DFT results

Mn2La2O3Se2 (100) surface (I4/mmm), 4.0-Å-thick slab / HSE06 hybrid DFT (remark: not the ground state) / net magnetization 1.11 Bohr magnetons per atom
Fe3Ti3As2P (P-6) / GGA-PBEsol / electronic DOS in a window of about ±0.4 eV centered on the Fermi energy 0.801 states/eV per atom / enthalpy of mixing ΔH_mix from the P-62m end members TiFeP and TiFeAs 5.370 meV/atom
YRh4Ge2 (P42/mnm), (001) surface, 9.6 Å film / r2SCAN+SOC / electronic DOS in a window of about ±0.2 eV centered on the Fermi energy 0.876 states/eV per atom
CoIr3 (P-6m2), Ni_{Co} defect, on 1 of 9 sublattice sites / vdW-DF2 (remark: doubtful: it includes the strain energy of another functional's geometry) / substitution energy E_sub 0.15 eV
ZnCo2Ge (110) surface (P4/mmm), 6.0-Å-thick slab / HSE06 hybrid DFT / work function 4.64 eV
Bi2Se3O10 (C2/c), Zn_{Se} defect (4-fold site), on 1 of 6 sublattice sites / HSE06 hybrid DFT / theoretical largest eigenvalue gap in the neighborhood of the Fermi level 2.878 eV / theoretical E_gap (HOMO-LUMO) 0.792 eV
CuRh3 (I4/mmm) / PET-OMat-S (machine-learned potential) (remark: without LO-TO splitting) / highest optical phonon frequency at Γ 220 1/cm
Zr2Hf3Sc (P-62m), V_{Zr}[0] defect, 48-atom cell, μi = μi(pure element) / SevenNet-0 (machine-learned potential) / ΔEf 1.59 eV
AlCsTe2 (C2/c) / HSE06 hybrid DFT / volume per atom 42.9 Å³ per atom
Au3TiMg2 (101) surface (P4/mmm), 9.1-Å-thick slab / PBEsol+DMFT / largest screened d-shell local moment in the paramagnetic phase 0.561 μ_B / largest unscreened (instantaneous) d-shell local moment 1.746 μ_B / mass enhancement factor 1.313
CaRbSb (100) surface (P4/nmm), 8.0-Å-thick slab / PET-OMAD-S (machine-learned potential) / surface energy per unit area 0.44 J m⁻²
PbCsI2Cl (Pmn21) / HSE06 hybrid DFT / theoretical band gap 3.52 eV
Hg3Cd3S5Te (Cm), V_{S}[0] defect (site 3 of 3), 36-atom cell, μi = μi(pure element) / r2SCAN meta-GGA (remark: doubtful: it includes the strain energy of another functional's geometry) / ΔEf 1.74 eV
VTa2NbC4 (R-3m), (11-20) surface, 4.6 Å film / r2SCAN meta-GGA / average distance from each atom to its closest neighbor 2.117 Å / z_max − z_min of the slab's atomic positions 3.186 Å / separation of the closest pair of atoms 1.981 Å
In3Cu2Ti3 (P-62m) / HISS / theoretical band gap 0.00 eV
CaMnGe2O7 (C2), Cl substituting for O (site 2 of 4), 1 in 21 / PBEsol+U / net μ_spin per cell 10 μ_B / largest atomic spin magnetic moment 3.816 μ_B
Ni3PtCo2 (010) surface (Amm2), 3.9-Å-thick slab / HSE06 hybrid DFT / theoretical band gap 0.00 eV
SnGeSe4 (101) surface (P-42c), 15.1-Å-thick slab / r2SCAN+D3(BJ) / electron affinity χ 4.77 eV
NbVB (I4/mmm) / DFT-LDA / electronic DOS in a window of about ±0.2 eV centered on the Fermi energy 0.475 states/eV per atom
TiCuGe (I4/mmm) / GGA-PBEsol / theoretical band gap 0.00 eV
MnK2Cl4Br2 (101) surface (I4/mmm), 11.3-Å-thick slab / HISS / largest atomic spin magnetic moment 3.473 μ_B
Au5Ag7 (Pmm2), neutral Ag vacancy (site 4 of 5), 36-atom cell / r2SCAN meta-GGA / average outward breathing displacement of the defect's nearest neighbours -0.041 Å / largest host-atom relaxation distance 0.055 Å
Mg2RaS3 (010) surface (Immm), 10.4-Å-thick slab / r2SCAN meta-GGA / ionization energy 5.05 eV
cubic perovskite SrSiO3, Re_{Si} defect, on 1 of 8 sublattice sites / r2SCAN meta-GGA (remark: doubtful) / largest atomic spin magnetic moment 1.605 μ_B
IrFe2 (110) surface (C2/m), 7.9-Å-thick slab / DFT-LDA / electronic DOS in a window of about ±0.2 eV centered on the Fermi energy 1.327 states/eV per atom / spin polarisation near the Fermi level -18.39 % / largest atomic spin magnetic moment 3.093 μ_B
Hg2NbF6 (P-31m), (10-10) surface, 13.0 Å film / SevenNet-0 (machine-learned potential) / surface energy per unit area 0.10 J m⁻²
Hf5Si4 (P41212), Ti substituting for Hf (6-fold site), 1 in 20 / GGA-PBEsol / substitution energy E_sub -0.14 eV
Ga7InSe4S4 (Pm) / vdW-DF3-opt1 / theoretical largest eigenvalue gap in the neighborhood of the Fermi level 0.975 eV / theoretical E_gap (HOMO-LUMO) 0.975 eV
Al4AuPt3La2 (P-4m2), La_{i}[0] defect, 40-atom cell, μi = μi(pure element) / DFT-LDA (remark: doubtful: it includes the strain energy of another functional's geometry) / ΔEf 0.75 eV
Zn2Si3O8 (C2/m) / optB88-vdW / theoretical largest eigenvalue gap in the neighborhood of the Fermi level 3.144 eV / theoretical E_gap (HOMO-LUMO) 3.144 eV
BiSr3O6 (R-3) / HSE06 hybrid DFT / bulk elastic modulus 81 GPa
W3NbSe7Te (P3m1) / sX-LDA / electronic DOS in a window of about ±0.4 eV centered on the Fermi energy 0.234 states/eV per atom